According to HSE, Cr2ZrS4 (space group C2/m) (spins alternating (100) planes) has a maximum site-projected spin moment of 3.385 Bohr magnetons.